First-principles data

* rhombohedral SrPbCl$_6$ (R$\bar{3}$): r²SCAN elastic modulus C$_{33}$ 55.79 GPa, elastic modulus C$_{44}$ 8.86 GPa, Poisson's ratio ν$_H$ in the Hill approximation 0.265
* trigonal BiSb$_5$Te$_9$ (P3m1): BEEF-vdW elastic modulus C$_{33}$ 21.39 GPa, elastic modulus C$_{44}$ 13.50 GPa, Poisson's ratio ν$_H$ in the Hill approximation 0.226
* MgSn2As2 (R-3m): PBEsol elastic modulus C$_{33}$ 72.91 GPa, elastic modulus C$_{44}$ 34.86 GPa, Poisson's ratio ν$_H$ in the Hill approximation 0.273, polycrystalline longitudinal elastic wave velocity v$_l$ 4.004 km/s, v$_t$ (polycrystal) 2.238 km/s, Debye temperature from elastic constants 258.5 K
* tetragonal TaPd$_5$Si (P4/mmm): r²SCAN elastic modulus C$_{33}$ 286.3 GPa, elastic modulus C$_{44}$ 59.12 GPa, Poisson's ratio ν$_H$ in the Hill approximation 0.374, polycrystalline longitudinal elastic wave velocity v$_l$ 4.896 km/s, v$_t$ (polycrystal) 2.194 km/s, Debye temperature from elastic constants 297.1 K
* tetragonal CaIr$_2$Pb$_7$ (I4/mmm): PBEsol elastic modulus C$_{33}$ 87.52 GPa, elastic modulus C$_{44}$ 13.83 GPa, Poisson's ratio ν$_H$ in the Hill approximation 0.384, polycrystalline longitudinal elastic wave velocity v$_l$ 2.736 km/s, v$_t$ (polycrystal) 1.188 km/s, Debye temperature from elastic constants 135.5 K
* rhombohedral potassium hexafluorobromate (R$\bar{3}$m): r²SCAN elastic modulus C$_{33}$ 48.20 GPa, elastic modulus C$_{44}$ 7.63 GPa, Poisson's ratio ν$_H$ in the Hill approximation 0.305, polycrystalline longitudinal elastic wave velocity v$_l$ 3.375 km/s, v$_t$ (polycrystal) 1.787 km/s, Debye temperature from elastic constants 241.8 K
* tetragonal KLiZnTe$_2$ (I$\bar{4}$m2): WC elastic modulus C$_{33}$ 39.54 GPa, elastic modulus C$_{44}$ 6.74 GPa, Poisson's ratio ν$_H$ in the Hill approximation 0.295, polycrystalline longitudinal elastic wave velocity v$_l$ 2.955 km/s, v$_t$ (polycrystal) 1.594 km/s, Debye temperature from elastic constants 175.3 K
* trigonal Rh$_2$In$_3$ (P$\bar{3}$m1): PBEsol elastic modulus C$_{33}$ 248.7 GPa, elastic modulus C$_{44}$ 39.10 GPa, Poisson's ratio ν$_H$ in the Hill approximation 0.337, polycrystalline longitudinal elastic wave velocity v$_l$ 4.502 km/s, v$_t$ (polycrystal) 2.231 km/s, Debye temperature from elastic constants 280.1 K